Calculated properties

Sr2LaSbO6 (R-3) by r2SCAN -> rms atomic displacement of strontium per Cartesian direction at 0 K 0.044 angstrom, rms atomic displacement of lanthanum per Cartesian direction at 0 K 0.032 angstrom, rms atomic displacement of antimony per Cartesian direction at 0 K 0.029 angstrom, rms atomic displacement of oxygen per Cartesian direction at 0 K 0.064 angstrom
chalcostibite CuS<sub>2</sub>Sb by r2SCAN and r2SCAN+rVV10 -> maximum polar LO phonon wavenumber 348 cm⁻¹